Calculated properties

Sc3P2Te (space group P-3m1) was studied in r²SCAN, where its principal EFG component V_zz at the P site equals 0.34 ×10²¹ V/m², its P-site field-gradient asymmetry parameter equals 0.00, its principal EFG component V_zz at the Te site equals 6.29 ×10²¹ V/m² and its Te-site field-gradient asymmetry parameter equals 0.00.
Within r²SCAN, In3Pt2IrMg3 (space group P-62m) is found to have a principal EFG component V_zz at the Mg site of -0.48 ×10²¹ V/m², a Mg-site field-gradient asymmetry parameter of 0.33, a magnitude of the Mg quadrupole coupling constant of 2.30 MHz, a highest Mg NQR frequency of 0.675 MHz, a principal EFG component V_zz at the In site of -11.1 ×10²¹ V/m² and an In-site field-gradient asymmetry parameter of 0.33.
Cs3AcPu2Te6 (space group C2/m) was studied in r²SCAN+rVV10, where its principal EFG component V_zz at the Ac site equals 8.37 ×10²¹ V/m² and its Ac-site field-gradient asymmetry parameter equals 0.11.
Sn2Ga3NiLa3 (space group P-62m) was studied in r²SCAN, where its principal EFG component V_zz at the La site equals 5.25 ×10²¹ V/m², its La-site field-gradient asymmetry parameter equals 0.73, its magnitude of the La quadrupole coupling constant equals 26.1 MHz, its highest La NQR frequency equals 5.28 MHz, its principal EFG component V_zz at the Ni site equals 0.91 ×10²¹ V/m² and its Ni-site field-gradient asymmetry parameter equals 0.00.
Within r²SCAN, Sn6Rh4Zr (space group I-42m) is found to have a principal EFG component V_zz at the Zr site of 3.66 ×10²¹ V/m², a Zr-site field-gradient asymmetry parameter of 0.00, a magnitude of the Zr quadrupole coupling constant of 15.6 MHz, a highest Zr NQR frequency of 4.68 MHz, a principal EFG component V_zz at the Rh site of -2.97 ×10²¹ V/m² and a Rh-site field-gradient asymmetry parameter of 0.75.
Rh6ScSiP3 (space group P-6) was studied in r²SCAN, where its principal EFG component V_zz at the Sc site equals -0.66 ×10²¹ V/m², its Sc-site field-gradient asymmetry parameter equals 0.00, its magnitude of the Sc quadrupole coupling constant equals 3.50 MHz, its highest Sc NQR frequency equals 0.750 MHz, its principal EFG component V_zz at the Si site equals -0.29 ×10²¹ V/m² and its Si-site field-gradient asymmetry parameter equals 0.00.
Within r²SCAN+rVV10, C11H12N2OS (space group P-1) is found to have a principal EFG component V_zz at the O site of -14.7 ×10²¹ V/m², an O-site field-gradient asymmetry parameter of 0.07, a magnitude of the O quadrupole coupling constant of 9.12 MHz, a highest O NQR frequency of 2.73 MHz, a principal EFG component V_zz at the S site of 17.7 ×10²¹ V/m² and a S-site field-gradient asymmetry parameter of 0.80.
Within r²SCAN, cesium magnesium hexacyanoferrate(II) (space group Fm-3m) is found to have a principal EFG component V_zz at the Cs site of 0.00 ×10²¹ V/m², a principal EFG component V_zz at the Mg site of 0.00 ×10²¹ V/m², a principal EFG component V_zz at the Fe site of 0.00 ×10²¹ V/m², a principal EFG component V_zz at the C site of -6.28 ×10²¹ V/m², a C-site field-gradient asymmetry parameter of 0.00 and a principal EFG component V_zz at the N site of -6.12 ×10²¹ V/m².
SnBaTeO6 (space group P312) was studied in r²SCAN, where its principal EFG component V_zz at the Ba site equals -10.8 ×10²¹ V/m², its Ba-site field-gradient asymmetry parameter equals 0.00, its magnitude of the Ba quadrupole coupling constant equals 61.4 MHz, its highest Ba NQR frequency equals 30.7 MHz, its principal EFG component V_zz at the Sn site equals 5.18 ×10²¹ V/m² and its Sn-site field-gradient asymmetry parameter equals 0.00.
Within r²SCAN, nickel diphosphide (space group Pnnm) is found to have a principal EFG component V_zz at the Ni site of 1.28 ×10²¹ V/m², a Ni-site field-gradient asymmetry parameter of 0.10, a magnitude of the Ni quadrupole coupling constant of 5.01 MHz, a highest Ni NQR frequency of 2.51 MHz, a principal EFG component V_zz at the P site of 2.67 ×10²¹ V/m² and a P-site field-gradient asymmetry parameter of 0.47.
Within r²SCAN, AlNbZrC (space group P6_3mc) is found to have a principal EFG component V_zz at the C site of 0.11 ×10²¹ V/m² and a C-site field-gradient asymmetry parameter of 0.00.
PaY2Rb2Te6 (space group C2/m) was studied in r²SCAN+rVV10, where its principal EFG component V_zz at the Rb site equals -3.03 ×10²¹ V/m², its Rb-site field-gradient asymmetry parameter equals 0.02, its magnitude of the Rb quadrupole coupling constant equals 9.77 MHz, its highest Rb NQR frequency equals 4.89 MHz, its principal EFG component V_zz at the Y site equals 0.129 ×10²¹ V/m² and its Y-site field-gradient asymmetry parameter equals 0.87.
Within r²SCAN, Al2ZnPd4Ca (space group R-3m) is found to have a principal EFG component V_zz at the Ca site of -2.16 ×10²¹ V/m², a Ca-site field-gradient asymmetry parameter of 0.00, a magnitude of the Ca quadrupole coupling constant of 2.14 MHz, a highest Ca NQR frequency of 0.458 MHz, a principal EFG component V_zz at the Zn site of -1.36 ×10²¹ V/m² and a Zn-site field-gradient asymmetry parameter of 0.00.
trinickel phosphide (space group P4_2/n) was studied in r²SCAN, where its principal EFG component V_zz at the P site equals -0.78 ×10²¹ V/m² and its P-site field-gradient asymmetry parameter equals 0.85.
Within r²SCAN, Ga2AgIrBa (space group P4/mmm) is found to have a principal EFG component V_zz at the Ga site of -24.2 ×10²¹ V/m², a Ga-site field-gradient asymmetry parameter of 0.19, a magnitude of the Ga quadrupole coupling constant of 99.9 MHz and a highest Ga NQR frequency of 50.2 MHz.
Within r²SCAN, LaCo4Sn12 (space group Im-3) is found to have a principal EFG component V_zz at the La site of -0.12 ×10²¹ V/m², a La-site field-gradient asymmetry parameter of 0.49, a magnitude of the La quadrupole coupling constant of 0.622 MHz, a highest La NQR frequency of 0.130 MHz, a principal EFG component V_zz at the Co site of 5.27 ×10²¹ V/m² and a Co-site field-gradient asymmetry parameter of 0.35.
PtTi5Sb2 (space group I4/mcm) was studied in r²SCAN, where its principal EFG component V_zz at the Sb site equals 14.9 ×10²¹ V/m², its Sb-site field-gradient asymmetry parameter equals 0.65, its magnitude of the Sb quadrupole coupling constant equals 196 MHz and its highest Sb NQR frequency equals 55.0 MHz.
Cr2TbKO8 (space group P2_12_12_1) was studied in r²SCAN, where its principal EFG component V_zz at the K site equals 1.78 ×10²¹ V/m², its K-site field-gradient asymmetry parameter equals 0.53, its magnitude of the K quadrupole coupling constant equals 2.60 MHz and its highest K NQR frequency equals 1.36 MHz.
Within r²SCAN+rVV10, C20H12FIO2S (space group P-1) is found to have a principal EFG component V_zz at the S site of -19.7 ×10²¹ V/m², a S-site field-gradient asymmetry parameter of 0.17, a magnitude of the S quadrupole coupling constant of 33.0 MHz, a highest S NQR frequency of 16.6 MHz, a principal EFG component V_zz at the I site of 109 ×10²¹ V/m² and an I-site field-gradient asymmetry parameter of 0.05.
Within r²SCAN+rVV10, Cs2ScInTe4 (space group Fddd) is found to have a principal EFG component V_zz at the Cs site of 4.33 ×10²¹ V/m², a Cs-site field-gradient asymmetry parameter of 0.08, a magnitude of the Cs quadrupole coupling constant of 0.359 MHz, a highest Cs NQR frequency of 0.077 MHz, a principal EFG component V_zz at the Sc site of -0.83 ×10²¹ V/m² and a Sc-site field-gradient asymmetry parameter of 0.06.
Within r²SCAN, palladium silicide (space group R-3m) is found to have a principal EFG component V_zz at the Si site of 2.93 ×10²¹ V/m² and a Si-site field-gradient asymmetry parameter of 0.00.
tetragonal spinel nickel chromite was studied in r²SCAN+U, where its principal EFG component V_zz at the Ni site equals 5.74 ×10²¹ V/m², its Ni-site field-gradient asymmetry parameter equals 0.76, its magnitude of the Ni quadrupole coupling constant equals 22.5 MHz, its highest Ni NQR frequency equals 12.3 MHz, its principal EFG component V_zz at the Cr site equals -1.61 ×10²¹ V/m² and its Cr-site field-gradient asymmetry parameter equals 0.31.
Within r²SCAN, Ag2Sr (space group Imma) is found to have a principal EFG component V_zz at the Sr site of -0.72 ×10²¹ V/m², a Sr-site field-gradient asymmetry parameter of 0.00, a magnitude of the Sr quadrupole coupling constant of 5.33 MHz, a highest Sr NQR frequency of 0.889 MHz, a principal EFG component V_zz at the Ag site of 5.45 ×10²¹ V/m² and an Ag-site field-gradient asymmetry parameter of 0.34.
Within r²SCAN, Ru2Zr3Mg (space group P4/mmm) is found to have a principal EFG component V_zz at the Mg site of 1.69 ×10²¹ V/m², a Mg-site field-gradient asymmetry parameter of 0.00, a magnitude of the Mg quadrupole coupling constant of 8.11 MHz, a highest Mg NQR frequency of 2.43 MHz, a principal EFG component V_zz at the Ru site of -2.64 ×10²¹ V/m² and a Ru-site field-gradient asymmetry parameter of 0.00.
Ba6As2NBr3 (space group C2/m) was studied in r²SCAN+rVV10, where its principal EFG component V_zz at the As site equals 3.20 ×10²¹ V/m², its As-site field-gradient asymmetry parameter equals 0.02, its magnitude of the As quadrupole coupling constant equals 24.1 MHz, its highest As NQR frequency equals 12.0 MHz, its principal EFG component V_zz at the N site equals 0.48 ×10²¹ V/m² and its N-site field-gradient asymmetry parameter equals 0.49.
potassium difluoroiodate (space group Pca2_1) was studied in r²SCAN, where its principal EFG component V_zz at the K site equals 1.30 ×10²¹ V/m², its K-site field-gradient asymmetry parameter equals 0.41, its magnitude of the K quadrupole coupling constant equals 1.90 MHz, its highest K NQR frequency equals 0.976 MHz, its principal EFG component V_zz at the I site equals -68.2 ×10²¹ V/m² and its I-site field-gradient asymmetry parameter equals 0.89.
Within r²SCAN, YSc2Ga4 (space group I4/mmm) is found to have a principal EFG component V_zz at the Ga site of 6.02 ×10²¹ V/m², a Ga-site field-gradient asymmetry parameter of 0.93, a magnitude of the Ga quadrupole coupling constant of 24.9 MHz and a highest Ga NQR frequency of 14.1 MHz.
Within r²SCAN+rVV10, C15H11NOS2 (space group P-1) is found to have a principal EFG component V_zz at the O site of -14.8 ×10²¹ V/m², an O-site field-gradient asymmetry parameter of 0.03, a magnitude of the O quadrupole coupling constant of 9.16 MHz, a highest O NQR frequency of 2.75 MHz, a principal EFG component V_zz at the N site of -8.32 ×10²¹ V/m² and a N-site field-gradient asymmetry parameter of 0.20.
Within r²SCAN, La2Pt2In (space group Cmmm) is found to have a principal EFG component V_zz at the La site of 3.48 ×10²¹ V/m², a La-site field-gradient asymmetry parameter of 0.97, a magnitude of the La quadrupole coupling constant of 17.3 MHz, a highest La NQR frequency of 3.33 MHz, a principal EFG component V_zz at the In site of -13.6 ×10²¹ V/m² and an In-site field-gradient asymmetry parameter of 0.37.
AgGaS2 (space group Pmn21) was studied in r²SCAN, where its principal EFG component V_zz at the Ag site equals 3.15 ×10²¹ V/m², its Ag-site field-gradient asymmetry parameter equals 0.18, its principal EFG component V_zz at the Ga site equals -8.39 ×10²¹ V/m², its Ga-site field-gradient asymmetry parameter equals 0.03, its magnitude of the Ga quadrupole coupling constant equals 34.7 MHz and its highest Ga NQR frequency equals 17.4 MHz.
Within r²SCAN, Nb4SnBa6O18 (space group R-3m) is found to have a principal EFG component V_zz at the Sn site of 0.84 ×10²¹ V/m² and a Sn-site field-gradient asymmetry parameter of 0.00.
ZnWF6 (space group R-3) was studied in r²SCAN+U, where its principal EFG component V_zz at the F site equals 11.1 ×10²¹ V/m² and its F-site field-gradient asymmetry parameter equals 0.14.